formula	case	functional	minimum Sn-Si distance from the solute [angstrom]	minimum Sn-Ti distance from the solute [angstrom]	Q_Bader(Sn solute) [e]	V_Voronoi of the Sn solute [Å³]
Sn_Si substitutional defect at the (131) twin boundary in C54-type TiSi₂	ground-state site, one solute per 0.73 nm², lattice constants a < b < c	r²SCAN	2.65	2.70	-0.16	15.7